{"compound": "zirconium telluride ZrTe3", "system": "2D form", "method": "r2SCAN", "remark": "doubtful", "work function [eV]": 5.0}
{"compound": "tetragonal iron hafnium fluoride Fe2HfF8", "space_group": "I-42m", "method": "PBEsol", "magnetic moment [μB per atom]": 0.7}
{"compound": "HfCoGe", "space_group": "Pnma", "system": "(001) surface, 7.1 Å film", "method": "HSE06", "work function [eV]": 3.9}
{"compound": "orthorhombic Ga2AgAsS2", "space_group": "F222", "method": "HSE06", "calculated band gap [eV]": 1.2}